With r²SCAN molecular dynamics, we obtain for the recoil ejection of Cl from the surface of reconstruction of clean monoclinic HfO$_{2}$(001) in which 2 Cl were then put in place of O at 0.9 per nm² (individual trajectory of chlorine recoiling perpendicularly outward from the very top of the slab, initial kinetic energy 6.837 eV, 1 Cl–Hf bond to the surface, 0 K, 1.06 nm² cell) (remark: the fragment may still share charge with the slab where its flight was stopped) a magnetisation integrated within the Cl's atomic spheres at t = 82.98 fs of 0.27 Bohr magnetons.
With r²SCAN molecular dynamics, we obtain for the recoil ejection of Cl from the surface of initially bare Ge(100), with buckled dimers (p(2×2)), then modified (added Cl: 6.3 per nm²) (kick along the outward normal to the Cl atom, which has 1 Cl-Ge bond to the surface and is outermost, 1.28 nm² cell at 0 K, one trajectory after a recoil of 4.026 eV) a magnetisation integrated within the Cl's atomic spheres at t = 13.21 fs of 0.00 Bohr magnetons, a magnetisation integrated within the Cl's atomic spheres at t = 25.29 fs of 0.00 Bohr magnetons, a magnetisation integrated within the Cl's atomic spheres at t = 43.78 fs of 0.00 Bohr magnetons, a magnetisation integrated within the Cl's atomic spheres at t = 68.38 fs of 0.46 Bohr magnetons and a magnetisation integrated within the Cl's atomic spheres at t = 99.64 fs of 0.51 Bohr magnetons.